First-principles data

freestanding (111)-oriented monoclinic HfO2 (P21/c) thin film with a thickness of 6 cation layers, adsorbate-free, 2 La substituted for Hf and 1 O removed per 49 Å² cell, La one cation layer below the outermost by r2SCAN+rVV10 (remark: this method missed its lab check) → segregation energy from the film's middle (negative if favorable) -0.734 eV per La
freestanding (111)-oriented monoclinic Hf0.5Zr0.5O2 (P21/c) thin film with a thickness of 6 cation layers, alternating Hf and Zr layers, bare, 2 La and 1 V_O per 49 Å² cell with La substituted for Hf, dopants in the outermost cation layer by r2SCAN on r2SCAN+rVV10 geometries (remark: the same calculation in r2SCAN+rVV10 missed its lab check) → segregation energy from the film's middle (negative if favorable) -1.597 eV per La
freestanding (-111)-oriented monoclinic ZrO2 (P21/c) thin film with a thickness of 6 cation layers, with 2 H2O taken up on each face, doped with 1 La for Zr and 1 interstitial H per 44 Å² cell, dopants in the outermost cation layer by r2SCAN+rVV10 (remark: this method missed its lab check) → segregation energy from the film's middle (negative if favorable) -1.453 eV per La
anatase TiO2 (101) (bulk I41/amd, free-standing slab, 6 cation layers), 2x1 cell, bare film, La-doped at 1 Ti sites with 1 interstitial H, cell area 39 Å², dopants in the 2nd cation layer by r2SCAN on r2SCAN+rVV10 geometries (remark: the same calculation in r2SCAN+rVV10 missed its lab check) → segregation energy from the film's middle (negative if favorable) -0.082 eV per La